First-principles data

crystal; symmetry; case; method; remark; result
Ge; Fd-3m; interstitial He at the 30° Shockley partial, Burgers vector 1/6⟨112⟩, line along ⟨110⟩, glide plane (111), core structure: glide set, with its core atoms paired along the line, one defect per 16.1 Å of line; HSE06 on r2SCAN geometries; "the same calculation in r2SCAN missed its lab check in Si; an electronic state is unsure"; dislocation binding energy of the defect with charge 0, positive if attractive 0.55 eV
InP; No. 216; interstitial Cu at the In-core 90° Lomer dislocation, Burgers vector 1/2⟨110⟩, line along ⟨110⟩, glide plane (001), core structure: 5/7 ring, one defect per 16.7 Å of line; HSE06 on r2SCAN geometries; "the same calculation in r2SCAN missed its lab check in Si; includes the potential of a charged line, which depends on the cell; the crystal between the cell's cores is strongly sheared"; dislocation binding energy of the defect with charge +1, positive if attractive 0.61 eV
Mo; No. 229; Mo-site P at an edge dislocation with b ∥ ⟨100⟩, b = ⟨100⟩, line direction ⟨011⟩, slip plane (011), defect spacing of 8.9 Å along the line; RPBE on PBEsol geometries; the same calculation in r2SCAN missed its lab check in other metals; defect–dislocation binding energy, positive for attraction 2.55 eV
AlSb; No. 216; Au_Al substitutional defect at a 30° Shockley partial with Sb core, Burgers vector 1/6⟨112⟩, line along ⟨110⟩, glide plane (111), core structure: glide set, with its core atoms paired along the line, one defect per 17.5 Å of line; DFT-r2SCAN; "this method missed its lab check in Si; includes the potential of a charged line, which depends on the cell"; "binding energy to the dislocation (positive = attractive) at a Fermi level 0.14 eV above the VBM 1.05 eV; binding energy to the dislocation (positive = attractive) at a Fermi level 0.78 eV above the VBM 0.77 eV"